crystal & symmetry & theory & colour CIELAB (L*) & colour CIELAB (a*) & colour CIELAB (b*) & colour CIELAB (C*) \\
\hline
MoZrHf4 & C2/m & r2SCAN & 75 & 1 & 1 & 1 \\